Computed values

formula, case, method, remark, result
isolated neutral Ca–Bi diatomic system, "lowest potential curve found, separated-atom asymptote set to zero", scalar-relativistic MP2, "not checked against measurements; lacks spin-orbit coupling, which matters here", interaction energy (1.1 Å apart) 139.4 eV; interaction energy (1.2 Å apart) 96.49 eV; interaction energy (1.3 Å apart) 67.14 eV; interaction energy (1.4 Å apart) 46.41 eV; interaction energy (1.5 Å apart) 32.16 eV; interaction energy (1.6 Å apart) 22.38 eV
an isolated pair of neutral N and Ag atoms, "lowest electronic state found, relative to the separate atoms", scalar-relativistic Hartree-Fock, not checked against measurements, interaction energy (1 Å apart) 47.20 eV; interaction energy (1.1 Å apart) 30.46 eV; interaction energy (1.2 Å apart) 20.02 eV; interaction energy (1.3 Å apart) 13.34 eV; interaction energy (1.4 Å apart) 8.868 eV; interaction energy (1.5 Å apart) 5.840 eV
isolated neutral He–Ba diatomic system, "lowest potential curve found, separated-atom asymptote set to zero", scalar-relativistic MP2, not checked against measurements, interaction energy (0.1 Å apart) 7462.6 eV; interaction energy (0.125 Å apart) 5175.4 eV; interaction energy (0.15 Å apart) 3796.8 eV; interaction energy (0.2 Å apart) 2263.2 eV; interaction energy (0.25 Å apart) 1444.3 eV; interaction energy (0.3 Å apart) 965.0 eV
isolated neutral Mg–Sb diatomic system, "lowest potential curve found, separated-atom asymptote set to zero", scalar-relativistic CCSD(T), "not checked against measurements; less sure, as one determinant describes the pair poorly", interaction energy (2.4 Å apart) 0.196 eV